First-principles data

1. HgIBr (Pca21): r2SCAN+D4 atomic volume 36.7 A^3/atom
2. Be$_{5}$NiN$_{3}$ (P-6m2): r²SCAN compression modulus 181 GPa